First-principles data

crystal	symmetry	case	theory	remark	workfunction [eV]
SnSeTe	-	I incorporated on the Se sublattice (I_Se) in a sheet, with 25% iodine	r²SCAN	doubtful	5.25
C40 tantalum digermanide(0001) slab	-	film thickness 9.0 Å	rVV10	-	4.47
tetragonal CoFeTaSc(110) slab	P4mm	film thickness 8.7 Å	GGA-PBE	-	4.11
monoclinic SnTiS4	P2/m	two-dimensional crystal, thickness of 4 layers	LDA	-	6.47